Simulation summary

formula & symmetry & theory & remark & result \\
\hline
B$_{7}$NP$_{6}$ & I-4m2 & GFN1-xTB (tight binding) & - & volume per atom 11 Å^3/atom \\
ordered Nb$_{0.4}$Ta$_{0.6}$ & C2/m & DFT-PBEsol & without LO-TO splitting & highest phonon wavenumber at q = 0 (without LO–TO splitting) 181 cm⁻¹ \\